First-principles data

r2SCAN+rVV10 run on MoCo3Al2 [P4/mmm], In substituting for Al, 25% In finished: electronic density of states near the Fermi level (within about 0.4 eV) = 0.587 states/eV per atom
DFT-HSE06 run on BaAu3Si [C2/m], hafnium atom occupying a barium lattice site, 1 of 6 replaced finished: electronic density of states near the Fermi level (within about 0.4 eV) = 0.309 states/eV per atom